Simulation summary

InAlAsP [Pmm2], neutral P vacancy, 32-atom cell, from the pure elements / DFT-PBE (remark: doubtful: it includes the strain energy of another functional's geometry) / defect formation energy: 3.05 eV
In5AlAs6 [P1], neutral In vacancy (site 2 of 5), 36-atom cell, from the pure elements / DFT-r2SCAN / defect formation energy: 3.96 eV